| formula | space group | system | method | remark | result |
|---|---|---|---|---|---|
| β-Si3N4 | P63/m | vacancy of Si, net spin 0 μB at charge -2 and 1 μB at charge -3 | HISS | - | ΔQ in the one-dimensional configuration coordinate diagram (-2/-3) 4.16 amu^½ Å; largest shift in atomic position between the relaxed -2 and -3 charge states 0.92 Å |
| diamond cubic Si | Fd-3m | Pd on Si's site next to interstitial H, net spin 0 μB at charge +1 and 1 μB at charge 0 | DD-r2SCAN | - | ΔQ in the one-dimensional configuration coordinate diagram (+1/0) 2.04 amu^½ Å; largest shift in atomic position between the relaxed +1 and 0 charge states 0.39 Å |
| 4H-silicon carbide | - | silicon vacancy, on the quasi-cubic site of Si, net spin 3 μB at charge -1 and 2 μB at charge -2, in a metastable form at charge -1 | DD-r2SCAN | - | ΔQ in the one-dimensional configuration coordinate diagram (-1/-2) 0.75 amu^½ Å; largest shift in atomic position between the relaxed -1 and -2 charge states 0.05 Å |
| monoclinic HfO2 | P21/c | Ca on Hf's site, net spin 1 μB at charge -1 and 0 μB at charge -2 | r2SCAN meta-GGA | one charge is never the lowest (negative U) | ΔQ in the one-dimensional configuration coordinate diagram (-1/-2) 0.94 amu^½ Å; largest shift in atomic position between the relaxed -1 and -2 charge states 0.04 Å |